DFT results

We ran r2SCAN on BaF2 (barium fluoride) (Fm-3m) (fluorite, sheared on the (111) plane in the [11-2] direction, all other stresses relaxed to zero) (remark: this method missed its lab check; in r2SCAN an instability sets in before the peak) and found that its ratio of the ideal strength to the shear modulus is 0.356.